Formula, Symmetry, System, Method, Remark, Result
RhAl, Pm-3m, "randomly placed interstitial O atoms, 6.1 per 100 lattice sites, atoms at rest, averaged over directions", LDA + Kubo-Greenwood on PBEsol geometries, not checked against measurements, electrical resistivity in the T → 0 limit 183 μΩ-cm; ratio of residual resistivity ρ0 to defect content 30 μΩ cm per % of sites
gaseous RhF3, -, name: rhodium trifluoride, r²SCAN-D4//ωB97X-D3(BJ), not checked against measurements, vertical ionization energy 11.15 eV; vertical electron affinity EA_v 2.60 eV
"TiN/Hf0.5Zr0.5O2/TiN capacitor (polar Pca2_1 (001) film, (110) electrodes, short-circuited)", -, "single-domain ordered-alloy slab with 8 cation planes, rock-salt-structured TiN strained to match it, abrupt contacts, P = 0 for cubic fluorite", LDA on r²SCAN+rVV10 geometries, not checked against measurements, electric field in the film perpendicular to the interfaces (positive in the polarisation direction) -5.9 MV/cm
gas-phase dissociation ZnMeBr⁻ → ZnBr + CH3⁻, -, -, ωB97M-V//ωB97X-D3(BJ), not checked against measurements, D(0 K) 3.36 eV
gas-phase reaction MoCl5 + Si(NH2)3 → MoCl4 + SiCl(NH2)3, -, "second reactant: a molecular model of a K centre, which is a threefold Si with an unpaired electron; surface modeled: silicon nitride", r²SCAN-D4//ωB97X-D3(BJ), "not checked against measurements; the pair has a much lower bound form, so the molecule may stay on the site instead", enthalpy change from reactants to products at 298 K -285.3 kJ mol⁻¹
amorphous Al2O3 with 7.2 OH per 100 Å² of surface, -, "reaction [C3H4F3S]* + MoO2Cl2 → Cl* + [C3H4F3S]MoO2Cl at a full inhibitor layer of CF3C2H4SH (bound by CF3C2H4SH + OH* → C3H4SF3* + H2O; 2.7 per nm²), supercell area 1.11 nm², p_gas = 10 Pa", transition-state theory on rev-vdW-DF2//r²SCAN+rVV10, not checked against measurements; no saddle was found; one patch of a glass that a learned potential made; the products lie above the transition state; the slab has a lower form; with estimated vibrations, log10 of the reaction probability at 400 °C 0.0
pristine Mo(110), -, "reaction Mo(NMe2)4 → C8H23MoN4* + H* (by C-H scission; Mo(NMe2)4 = tetrakis(dimethylamido)molybdenum) at a full inhibitor layer of acetic acid (bound by AcOH → C2H3O* + O* + ½ H2; 3.9 per nm²), 1.54 nm² surface unit cell", r²SCAN+rVV10, an unconfirmed saddle, TS bond length of the reacting C–H pair 1.69 Å; TS bond length of the reacting H–Mo pair 2.12 Å; TS bond length of the reacting C–Mo pair 3.23 Å
SiBrCl2* → SiBrCl* + Cl* on the Si-terminated tetragonal MoSi2(112) surface, -, -, RPBE//rev-vdW-DF2, the saddle is mainly another motion than the bond's breaking, "ETS − EIS, with the adsorbed reactant as initial state 0.54 eV"
interstitial F in amorphous In-Ga-Zn oxide (In:Ga:Zn = 1:2:1), -, "at a site where it rests at charge -1 as a fluoride ion, with F bonded to Ga at 1.90 Å, Ga at 2.10 Å, Fermi level at the conduction band minimum, against ½F2", DD-PBE0, a learned potential made the glass; not checked against measurements; one site in one model; includes a lasting rearrangement of the glass, ΔEf (charge -1) -3.87 eV
the gas-phase dissociative electron attachment e⁻ + VO(OH)2 → V(OH)2⁻ + O, -, -, r²SCAN-D4//ωB97X-D3(BJ), not checked against measurements; a ground state's spin is unsure, thermochemical reaction threshold ΔE(0 K) 6.38 eV
an isolated pair of neutral Lu and Pt atoms, -, "lowest electronic state found, classical scattering by the repulsive part of the potential, by centre-of-mass energy", scalar-relativistic r²SCAN, not checked against measurements, transport cross-section σtr at E = 100 eV 5.11 Å²; transport cross-section σtr at E = 300 eV 3.50 Å²; transport cross-section σtr at E = 1000 eV 2.14 Å²; transport cross-section σtr at E = 3000 eV 1.27 Å²
2H-WSe2, -, Fe(W) defect, r²SCAN+rVV10 with HSE06 band edges, less sure for a partly filled d or f shell; a charge may not be stable; this method missed its lab check, (-1/-2) charge transition level above the VBM 1.28 eV; (-1/-2) charge transition level below the CBM 0.23 eV; (-2/-3) charge transition level above the VBM 1.50 eV; (-2/-3) charge transition level below the CBM 0.01 eV
gas-phase dissociative electron attachment e⁻ + BMeF2 → BF2 + CH3⁻, -, -, ωB97M-V//ωB97X-D3(BJ), not checked against measurements, thermochemical reaction threshold ΔE(0 K) 4.71 eV
zinc-blende AlSb, -, Cr(Al) defect, hybrid DFT (HSE06), this method missed its lab check, lowest value of q among the stable charge states -2 e
gaseous Au(NH3), -, name: amminegold, B2GP-PLYP-D3(BJ)//ωB97X-D3(BJ), not checked against measurements, vertical ionization energy 7.07 eV; adiabatic ionisation energy 6.79 eV; vertical electron affinity EA_v 0.78 eV; AEA (anion consists of loosely bound fragments) 1.93 eV; E(neutral) − E(anion) at the optimised anion geometry (weakly bound fragments) 2.41 eV
"freestanding (100)-oriented ZrO2 thin film 6 cation layers thick, cut from the ferroelectric orthorhombic Pca2_1 phase", -, "polar axis c, 1×2 cell, bare, doped with 1 Al for Zr and 1 interstitial H per 51 Å² cell, dopants in the second cation layer", r²SCAN+rVV10, not checked against measurements; the doped film is only metastable, mean Al ECoN 4.6; average length of the bonds formed by aluminum 1.852 Å; mean Bader charge qB of aluminum 2.50 e; shortest aluminum–hydrogen distance 2.45 Å; mean bond-vector change far from the dopant atoms 0.02 Å
gas-phase dissociative electron attachment e⁻ + ZnCl(OEt) → ZnCl⁻ + OEt, -, -, B2GP-PLYP-D3(BJ)//ωB97X-D3(BJ), not checked against measurements; a structure keeps a stray imaginary mode, thermochemical reaction threshold ΔE(0 K) 1.42 eV
Al(CH3CH(CH2)CH3)I2 adsorbed on Al-terminated θ-CuAl2(001), -, -, optB88-vdW//rev-vdW-DF2, the same calculation in rev-vdW-DF2 missed its lab check, adsorption energy ΔE_ads (exothermic negative) -2.24 eV; formation energy w.r.t. Al(s) + CH4(g) + HI(g) + H2(g) -1.86 eV
2×1 reconstruction of the clean Si(001) surface, -, "reaction Ge (second layer) + Si (top layer) → Ge (top layer) + Si (second layer) (direct exchange between the top two layers; the two bonded atoms swap places directly, with no adatom or vacancy to help), surface cell area 2.36 nm²", r²SCAN+rVV10, not checked against measurements; a bare dimer is flat rather than buckled in some state, "reaction energy, E(products) − E(reactants) -0.15 eV; reaction energy to the product at the most stable site found -0.33 eV"
AlB2-type ScB2, -, -, DFT (r2SCAN), not checked against measurements, "specific Sharvin conductance, (0001) plane 0.642 ×10¹⁵ S/m²; specific Sharvin conductance, (10-10) plane 0.732 ×10¹⁵ S/m²; specific Sharvin conductance, (11-20) plane 0.728 ×10¹⁵ S/m²; specific Sharvin conductance, (10-11) plane 0.708 ×10¹⁵ S/m²; mean ballistic G/A, averaged over all planes 0.708 ×10¹⁵ S/m²"
TaCl5(ads) on clean W(110), -, associative (non-dissociative) adsorption at 0.88 nm⁻², r²SCAN+rVV10, "partly dissociated, with a bond stretched by over 18%; at best metastable, as a reacted form is lower in r2SCAN+rVV10", surface deformation energy 0.32 eV; adsorbate contribution to the deformation energy 4.12 eV; interaction energy of the deformed adsorbate and surface -8.78 eV; change in nonlocal dispersion energy on adsorption -0.91 eV; change in vibrational zero-point energy (ZPE) due to adsorption 0.01 eV; highest harmonic wavenumber of the adsorbate 350 cm⁻¹
clean InP(110) surface after uptake of 2.7 Cl atoms/nm², -, "removal of one surface atom as PCl3(g), surface unit cell of 1.47 nm²", HSE06//r²SCAN+rVV10, "not checked against measurements; a rebuilt layer, which a real surface needn't reach; an upper bound", "minimum removal energy over the sites sampled, any ligands coming from the surface 3.91 eV"
pristine Cu(111), -, "bis(ethylcyclopentadienyl)ruthenium adsorbed on a full inhibitor layer of hexanethiol (bound by HexSH → C6H13S* + ½ H2; 6.1 per nm²), supercell area 1.48 nm², p_gas = 10 Pa", transition-state theory on optB88-vdW//r²SCAN+rVV10, not checked against measurements; with estimated vibrations, "log10 of the equilibrium fractional coverage by the intact molecule at 250 °C, ignoring reactions -9.6"
In2O3 in the amorphous phase, -, "In atom (bonded to 5 O at 2.06 to 2.27 Å), defect-free, melt-quenched sample 3", HSE06 on r²SCAN geometries, "such values missed their lab check, which had only other elements; a learned potential made the glass", ¹¹⁵In quadrupole coupling C_Q (eQV_zz/h) -178 MHz
orthorhombic NiSi, Pnma, "vacancy-mediated migration of Au, replacing silicon, paired with a silicon vacancy, b the shortest and c the longest axis", optB86b-vdW on r²SCAN geometries, the same calculation in r2SCAN missed its lab check, Ea for diffusion at constant cv 1.39 eV
interstitial H near the pseudomorphic Al0.25Ga0.75N/GaN(0001) interface, -, "0.1 Å into the Al0.25Ga0.75N from interface 2, the N face, (000-1), of GaN against Al0.25Ga0.75N, bonded to 1 Ga + 1 N at charge +1, bonded to 1 Al + 2 Ga at charge -1", hybrid DFT (HSE06), one site in one model; one charge is only metastable; this method missed its lab check, +1/0 CTL relative to the GaN VBM 3.64 eV; depth of the (+1/0) level below the GaN conduction band minimum -0.43 eV; +1/0 CTL relative to the Al0.25Ga0.75N VBM 3.85 eV; depth of the (+1/0) level below the Al0.25Ga0.75N conduction band minimum -0.14 eV
trisilylamine adsorbed on amorphous InGaZnO4 with 6.9 OH per nm², -, associative (non-dissociative) adsorption at 0.86 nm⁻², HSE06-D3//r²SCAN+rVV10, "not checked against measurements; one small patch, and a learned potential made the glass; the surface is metastable, as it has a lower form; at best metastable, as a reacted form is lower in r2SCAN+rVV10", adsorbate binding energy Eb (more negative = stronger binding) -1.03 eV
monoclinic ZrO2, P21/c, Sb on Zr's site, hybrid DFT (HSE06), -, "nearest-neighbour Sb–O distance, charge state +1 1.96 Å; distance of the Sb atom from the lattice site, charge +1 0.17 Å; nearest-neighbour Sb–O distance, charge state -1 2.04 Å; distance of the Sb atom from the lattice site, charge -1 0.19 Å"
H-terminated Si(001)-(2×1), -, "reaction H* + H* → H2(g) (recombinative desorption) at the two atoms of one dimer (Si-H and Sn-H), surface cell area 2.36 nm²", RPBE//r²SCAN+rVV10, not checked against measurements; the surface rearranged as it relaxed, "net reaction energy to the desorbed, separated products 1.04 eV; ΔE_rxn (adsorbed products, before desorption) 1.06 eV; energy needed to release the adsorbed product into the gas phase -0.02 eV"
the aqueous cleavage of the Ge-Sn bond of GeH3-SnH3 (a cluster model of GeSn) by HF, -, "3 further explicit waters, etchant at 1 mol/L, direct path with no adduct", ωB97M-V/C-PCM//B3LYP-D4, this method missed its lab check; the change with temperature is unreliable, lg(k/s⁻¹) per bond from Eyring theory at 80 °C and c(etchant) = 1 mol/L -11.2
YRuSi, Pnma, axes b < a < c, DFT (r2SCAN), -, unit cell dimension a 6.998 Å; cell parameter along the b axis 4.322 Å; c-axis lattice parameter 7.080 Å
amorphous SiO2 with 4.1 OH per nm², -, "reaction O-H* + Sn(NMe2)4 → O-Sn(NMe2)3* + HNMe2 (first ligand exchange), 1.45 nm² cell", ωB97M-V//r²SCAN+rVV10, r2SCAN+rVV10 missed its lab check on barriers; no saddle was found; one patch of a glass that a learned potential made; the barrier from the intact adsorbed state is unknown, "overall reaction barrier, maximum energy rise from any state to a subsequent state, including product desorption 0.44 eV"